Simulation summary

formula & space group & method & result \\
\hline
K$_{2}$TlBiCl$_{6}$ & R3, no. 146 & r2SCAN+rVV10 & hole mass (in the ab plane) 0.62 m_e; hole mass (along c) 0.72 m_e \\
Na$_{2}$Nb$_{3}$F$_{9}$ & C2/m, no. 12 & r2SCAN & hole mass (along b) 38 m_e \\
Li2UI6 & P-31c & r2SCAN+rVV10 & hole mass (in the ab plane) 12 m_e \\
Sr$_{4}$Fe$_{3}$IrO$_{12}$ & P4/m, no. 83 & r2SCAN+U & hole mass (in the ab plane) 1.3 m_e; hole mass (along c) 0.48 m_e \\
ordered Ac$_{2}$Se$_{0.5}$S$_{2.5}$ & Immm, no. 71 & r2SCAN+rVV10 & hole mass (along c) 0.67 m_e; hole mass (along a) 3.3 m_e; hole mass (along b) 13 m_e \\
BaSc$_{2}$Te$_{4}$ & Pnma, no. 62 & r2SCAN+rVV10 & hole mass (along a) 0.21 m_e; hole mass (along c) 0.81 m_e; hole mass (along b) 1.4 m_e \\
Sr$_{2}$Cu$_{2}$FeAlO$_{7}$ & Ima2, no. 46 & r2SCAN+U & hole mass (along b) 2.8 m_e; hole mass (along c) 3.1 m_e \\
Ca$_{2}$AsI & R-3m, no. 166 & r2SCAN+rVV10 & hole mass (in the ab plane) 1.4 m_e; hole mass (along c) 2.5 m_e \\